DFT results

When triclinic As₂NH₃I₄ (space group P1) is calculated with HSE06 hybrid DFT, the theoretical direct band gap is 2.90 eV.

We ran HSE06 hybrid DFT on monoclinic K₃AgAu₂Bi₂ (space group C2/m) and found that its theoretical direct band gap is 1.14 eV.

We ran r2SCANh on Zn2P2S6 (space group R-3) and found that its theoretical direct band gap is 3.61 eV and its density is 3.08 g/cm3. Experimentally, Zn2P2S6 (monoclinic, C2/m) has a density of 3.18 g/cm³.

When triclinic Na₃Fe₂S₄ (space group P-1) is calculated with r2SCAN meta-GGA, the theoretical direct band gap is 1.31 eV.